When a neutral Y-on-Sc antisite in YScZn6 (P4/mmm) (32-atom cell, from the pure elements) is calculated with DFT (r2SCAN), the defect formation energy is 0.03 eV.
When a neutral C vacancy (next to 3 Ta and 3 W) in Hf2Ta2WC5 (R-3m) (40-atom cell, from the pure elements) is calculated with DFT (r2SCAN), the defect formation energy is -0.37 eV.